Calculated properties

the Σ3 (771)/(113)[1-10] asymmetric tilt grain boundary in fcc Ir by r2SCAN => radius of the largest interstitial hole, to the nearest nucleus 2.08 Å
Σ9 (114)[1-10] symmetric tilt grain boundary in rock-salt HfN by r2SCAN => radius of the largest interstitial hole, to the nearest nucleus 2.23 Å
the asymmetric 43° grain boundary (-5 -3 4)/(0 -1 3) in θ-CuAl2 by r2SCAN => radius of the largest interstitial hole, to the nearest nucleus 2.16 Å
the (411) twin boundary in C11b MoSi2 by r2SCAN => radius of the largest interstitial hole, to the nearest nucleus 2.17 Å
Σ57 (445)[1-10] symmetric tilt grain boundary in CsCl-type IrAl by r2SCAN => radius of the largest interstitial hole, to the nearest nucleus 2.17 Å
Σ9 (114)[1-10] symmetric tilt grain boundary in L12 Al3Sc by r2SCAN => radius of the largest interstitial hole, to the nearest nucleus 2.27 Å
Σ83 (119)[1-10] symmetric tilt grain boundary in rock-salt MgO by r2SCAN => radius of the largest interstitial hole, to the nearest nucleus 3.30 Å
(320) symmetric tilt boundary with a Σ13 misorientation about [001] in face-centred cubic Cu by r2SCAN => radius of the largest interstitial hole, to the nearest nucleus 1.97 Å
Σ27 (115)[1-10] symmetric tilt grain boundary in rock-salt TiC by r2SCAN => radius of the largest interstitial hole, to the nearest nucleus 2.19 Å
the Σ75 (7-51)[11-2] symmetric tilt grain boundary in fcc Au by r2SCAN (remark: a lower structure may exist; may depend on the cell's size; the boundary is a wide layer) => radius of the largest interstitial hole, to the nearest nucleus 2.04 Å
Σ73 (830)[001] symmetric tilt grain boundary in fcc Al by r2SCAN => radius of the largest interstitial hole, to the nearest nucleus 2.38 Å
the Σ5 (001) twist grain boundary in rock-salt ZrN by r2SCAN => radius of the largest interstitial hole, to the nearest nucleus 2.46 Å
Σ = 17 [001](410) symmetrical tilt boundary in diamond cubic germanium by r2SCAN => radius of the largest interstitial hole, to the nearest nucleus 2.69 Å
Σ21 (541)[-111] symmetric tilt grain boundary in CsCl-type RhAl by r2SCAN => radius of the largest interstitial hole, to the nearest nucleus 2.05 Å
(33-64) twin boundary of TaN in its WC-type structure by r2SCAN (remark: a lower structure may exist) => radius of the largest interstitial hole, to the nearest nucleus 2.20 Å
the asymmetric 93° grain boundary (-1 -1 0)/(1 4 -3) in FeB-type TiSi by r2SCAN (remark: a lower structure may exist) => radius of the largest interstitial hole, to the nearest nucleus 2.14 Å
Σ9 (5 5 11)/(1 1 13)[1-10] asymmetric tilt grain boundary in diamond-cubic Si by r2SCAN (remark: a lower structure may exist) => radius of the largest interstitial hole, to the nearest nucleus 2.69 Å
the Σ15 (5-12)[11-2] symmetric tilt grain boundary in rock-salt TiN by r2SCAN => radius of the largest interstitial hole, to the nearest nucleus 2.52 Å
the Σ17 (410)[001] symmetric tilt grain boundary in fluorite CoSi2 by r2SCAN (remark: may include another fault beside the boundary; a lower structure may exist) => radius of the largest interstitial hole, to the nearest nucleus 2.37 Å
(22-45)[1-100] symmetric tilt grain boundary in hcp Zr by r2SCAN (remark: r2SCAN puts another bulk phase lower; may depend on the cell's size; the boundary is a wide layer) => radius of the largest interstitial hole, to the nearest nucleus 2.27 Å
(40-43)[1-210] symmetric tilt grain boundary in hcp Ru by r2SCAN => radius of the largest interstitial hole, to the nearest nucleus 2.11 Å
the Σ31 (7-32)[11-2] symmetric tilt grain boundary in fcc Rh by r2SCAN => radius of the largest interstitial hole, to the nearest nucleus 2.13 Å
Σ29 (423)[11-2] symmetric tilt grain boundary in bcc Mo by r2SCAN => radius of the largest interstitial hole, to the nearest nucleus 2.19 Å
(311) twin boundary in rutile SnO2 by r2SCAN => radius of the largest interstitial hole, to the nearest nucleus 2.08 Å